- BaLaMn2Se5 in P4/mmm: r2SCAN+rVV10 states at the Fermi level per eV per atom of its element (Ba 5d) 0.008, states at the Fermi level per eV per atom of its element (La 5d) 0.015, states at the Fermi level per eV per atom of its element (La 4f) 0.035, states at the Fermi level per eV per atom of its element (Mn 3d) 0.12, states at the Fermi level per eV per atom of its element (Se 4p) 0.14
- Mg8ZnAl2 in Immm: DFT-r2SCAN field gradient Vzz (Zn) -1.93 ×10²¹ V/m², field gradient's asymmetry (Zn) 0.25, quadrupole coupling size (Zn) 5.70 MHz, highest NQR line (Zn) 1.69 MHz, field gradient Vzz (Al) -0.47 ×10²¹ V/m², field gradient's asymmetry (Al) 0.78
- Mn5Rh6Sn in Immm: DFT-r2SCAN resistivity times mean free path along worst axis 47.0 ×10⁻¹⁶ Ω m²
- C13H10BF2N3 in Cc: r2SCAN+rVV10 mean Bader basin volume (C) 10.6 Å³, mean Bader basin volume (H) 6.0 Å³, mean Bader basin volume (B) 1.2 Å³, mean Bader basin volume (N) 12.4 Å³, mean Bader basin volume (F) 16.6 Å³
- BaGe2 in P-3m1: DFT-r2SCAN interband ε2 (3 eV) 19, interband ε2 (5 eV) 9.1
- Ba4Sn3VO12 in I4/mmm: DFT-HSE06 sizes of the largest moments within atomic spheres (V) 0.81 μB
- Ca4RuIn in C2/c: DFT-r2SCAN permittivity at 633 nm (ε1) -4.6, permittivity at 633 nm (ε2) 14
- ScMgZr in P4/nmm: DFT-r2SCAN mean Bader charge (Sc) 0.99 e, mean Bader charge (Mg) -0.34 e, mean Bader charge (Zr) -0.65 e
- Sc5GaSb3 in Pnma: DFT-r2SCAN net magnetic moment 0.09 μB per atom
- CaNi2Al in Pmmn: DFT-r2SCAN computed band gap 0.00 eV
- Sr6Sn2NSe in Fm-3m: r2SCAN+rVV10 field gradient Vzz (Se) 0.00 ×10²¹ V/m²
- orthorhombic Nd2NiO4 in Cmce: r2SCAN+U electron mass (along c) 0.62 m_e, electron mass (along a) 0.94 m_e, electron mass (along b) 1.9 m_e